ωB97X-D3(BJ) predicts that the gas-phase formation of WH(CH3)5 and AlH2(CH3) from W(CH3)6 and AlH3 via ligand exchange has a bond length r(W–C) (reactant 1, reacting bond) of 2.13 Å, a BO_Mayer(W–C) of the reacting bond in reactant 1 of 1.09, a Hirshfeld partial charge on the W atom of the first reactant of 0.64 e, a r(Al-H) for the reacting bond of reactant 2 of 1.59 Å, a second-reactant Mayer bond order for the Al–H bond that undergoes reaction of 0.95 and a q(Al) (Hirshfeld, second reactant) of 0.49 e.